Calculated properties

amorphous InGaZnO4 of low density (4.75 g/cm³), In atom (neighbours O at 2.05, 2.10, 2.26 and 2.40 Å; H at 1.76 Å; nearest metal Zn at 3.13 Å; 1.76 Å from the defect) at interstitial H (charge -1; as H on metal; nearest metals In at 1.8 Å, Ga at 2.7 Å, Zn at 2.8 Å, Ga at 3.1 Å and In at 3.3 Å)
functional: r²SCAN
remark: not checked against measurements; a learned potential made the glass; usually not the lowest form at this charge; without the cell's charged background, about 0.2 eV higher per unit of positive charge; with the core hole its sign may differ
initial-state In 1s core-level shift (CLS) from the mean In binding energy in the defect-free film: 0.32 eV
In 1s binding energy shift without final-state effects, relative to the same atom in the absence of the defect: -0.39 eV